cubic Hg₃ZnTe₄ (space group P4̄3m), Sb_Te, 1 in 16 by DFT (LDA) => theoretical HOMO-LUMO gap 0.000 eV
rhombohedral bismuth iron oxide (space group R3c), Mn_Fe, 1 in 6 by DFT-PBEsol => theoretical HOMO-LUMO gap 0.070 eV
InGaAl2Sb4 (space group Pm), Hg substituting for Al (site 1 of 2), 1 in 8 by TPSS => theoretical HOMO-LUMO gap 0.000 eV
hexagonal WMoS₂Se₂ (space group P6̄m2), Sc_Mo, 1 in 4 by PBE+D3(BJ) (remark: doubtful: the moment doesn't fit the electron count, so bands are partly filled on this k-mesh) => theoretical HOMO-LUMO gap 0.000 eV
In7N2P5 (space group Cm), Ge substituting for P (site 2 of 5), 10% Ge by DFT-r2SCAN => theoretical HOMO-LUMO gap 0.000 eV
triclinic Ga₆PSb₅ (space group P1), V_Sb⁰ (site 3 of 5), 24-atom cell by optB88-vdW => theoretical HOMO-LUMO gap 0.000 eV
rhombohedral ZrSn₃S₈ (space group R3̄m), Zrᵢ⁰, 24-atom cell by RPBE => theoretical HOMO-LUMO gap 0.000 eV
trigonal CdZn₂O₃ (space group P3m1) by TPSS => theoretical HOMO-LUMO gap 0.000 eV
gallium monoarsenide (GaAs), V_As⁰, 54-atom cell by DFT-PBE => theoretical HOMO-LUMO gap 0.000 eV
trigonal CdZnO₂ (space group P3m1), Sn_Cd (site 2 of 3), 1 in 12 by DFT-PBE => theoretical HOMO-LUMO gap 0.000 eV
In3Ga3As5Sb (space group Pm) by AM05 => theoretical HOMO-LUMO gap 0.000 eV
In4AlSb5 (space group Cm) by DFT-PBEsol => theoretical HOMO-LUMO gap 0.000 eV
monoclinic Ge₆Si (space group C2/m), Bi_Ge (site 4 of 6), 1 in 36 by DFT-PBEsol => theoretical HOMO-LUMO gap 0.000 eV
orthorhombic InGa₂AlSb₄ (space group Pmm2), V_Ga⁰ (site 2 of 2), under -1.6% of biaxial strain in the (001) plane ({001} on the underlying tetragonal axes), 32-atom cell by PBE+rVV10L => theoretical HOMO-LUMO gap 0.000 eV
monoclinic In₂AlAs₃ (space group Cm), Cuᵢ⁰, 30-atom cell by PW91 => theoretical HOMO-LUMO gap 0.000 eV
trigonal HfSeS (space group P3̄m1), Sn_Hf (next to 6 Se), 1 in 12 by PBE+D3(BJ) => theoretical HOMO-LUMO gap 0.000 eV
trigonal C₂Si (space group P3m1), V_C⁰ (site 1 of 4), under -1.2% of biaxial strain in the (0001) plane ({111} on the underlying cubic axes), 24-atom cell by GLLB-SC => theoretical HOMO-LUMO gap 0.665 eV
hexagonal MoSeTe (space group P6̄m2), As_Se, 1 in 8 by HSEsol => theoretical HOMO-LUMO gap 0.000 eV
monoclinic Ge₃Si (space group Cm), Al_Ge (site 2 of 6), 1 in 24 by DFT-PBEsol => theoretical HOMO-LUMO gap 0.000 eV
tetragonal In₄N₂PAs (space group I4̄2m), V_As⁰, 32-atom cell by DFT-PBEsol => theoretical HOMO-LUMO gap 0.000 eV
carbon (C), B_C in a sheet, 1 in 32 by PBE+D3(BJ) (remark: doubtful: the moment doesn't fit the electron count, so bands are partly filled on this k-mesh) => theoretical HOMO-LUMO gap 0.000 eV
Ge (space group P43212), Al substituting for Ge (site 2 of 2), 1 in 24 by DFT-PBEsol => theoretical HOMO-LUMO gap 0.000 eV
trigonal Mo₂Se₃Te (space group P3m1), Bi_Se (site 3 of 3), under -1.5% of biaxial strain in the (0001) plane, 1 in 12 by PBE+D3(BJ) => theoretical HOMO-LUMO gap 0.000 eV
trigonal In₃As₂Sb (space group P3m1), Si_Sb, 1 in 4 by DFT-r2SCAN => theoretical HOMO-LUMO gap 0.000 eV